compound & symmetry & system & theory & remark & ΔE$_f$ [eV per atom] & measured \\
\hline
Mn$_2$SeTe & No. 187 & - & PET-OMat-S (machine-learned potential) & - & -0.22 & - \\
magnesium zinc hafnium oxide (MgZnHf$_2$O$_6$) & No. 146 & - & PBE & - & -2.90 & - \\
intermetallic ScFe$_6$Sn$_6$ & No. 191 & - & PBE & - & -0.10 & - \\
tantalum niobium oxide (TaNb$_3$O$_8$) & No. 65 & - & PBE & doubtful: it includes the strain energy of another functional's geometry & -2.56 & - \\
TiMoS4 & P-6m2 & - & LDA & doubtful: it includes the strain energy of another functional's geometry & -1.19 & - \\
intermetallic Ag$_2$Cu$_2$Al & No. 71 & - & LDA & doubtful: it includes the strain energy of another functional's geometry & -0.01 & - \\
niobium platinum selenide (NbPtSe$_4$) & No. 11 & - & rev-vdW-DF2 & - & -0.57 & - \\
tantalum vanadium oxide (TaVO$_5$) & No. 31 & - & r2SCAN & doubtful: it includes the strain energy of another functional's geometry & -2.76 & - \\
iron gallium aluminum oxide (FeGaAlO$_4$) & No. 74 & - & PBE+U & - & -2.43 & - \\
In$_2$Ti$_4$CN & No. 164 & - & PBE & doubtful: it includes the strain energy of another functional's geometry & -0.91 & - \\
In$_3$Sc$_2$BN$_6$ & No. 8 & - & LDA & doubtful: it includes the strain energy of another functional's geometry & -0.72 & - \\
AlSbSeTe$_2$ & No. 160 & - & PET-OMat-S (machine-learned potential) & doubtful: it includes the strain energy of another functional's geometry & -0.31 & - \\
hafnium tantalum niobium nitride (HfTaNb$_2$N$_4$) & No. 156 & - & PET-MAD-S 1.6 (machine-learned potential) & - & -1.43 & - \\
magnesium zinc oxide (Mg$_5$Zn$_2$O$_7$) & No. 12 & - & MACE-MPA-0+D3(BJ) (machine-learned potential) & - & -2.55 & - \\
yttrium aluminum gallium nitride (YAl$_3$Ga$_2$N$_6$) & No. 156 & - & r2SCAN & - & -0.95 & - \\
Co$_3$PtGe$_2$Si$_2$ & No. 38 & - & r²SCAN+rVV10 & doubtful: it includes the strain energy of another functional's geometry & -0.17 & - \\
fluorite-type iridium dioxide & - & - & r²SCAN+D3(BJ) & - & -0.49 & IrO2 (P42/mnm): formation enthalpy = -242.7 kJ/mol (298.15 K) \\
Ba3ZrTi2O9 & P-3m1 & - & r2SCAN & - & -3.47 & - \\
CdHg$_4$SeTe$_4$ & No. 82 & - & rev-vdW-DF2 & doubtful: it includes the strain energy of another functional's geometry & -0.14 & - \\
barium titanium niobium sulfide (Ba$_2$TiNbS$_6$) & No. 164 & - & LDA & doubtful: it includes the strain energy of another functional's geometry & -1.90 & - \\
Ba2Ti2N3F3 & Cm & - & PBE & - & -2.12 & - \\
MoSSe & - & sheet & rSCAN & doubtful: it includes the strain energy of another functional's geometry & -0.59 & - \\
GeGa$_4$Te$_7$ & No. 164 & - & SCAN & doubtful: it includes the strain energy of another functional's geometry & -0.13 & - \\
intermetallic MnFeCo$_3$Ni$_3$ & No. 115 & - & vdW-DF2 & - & -0.06 & - \\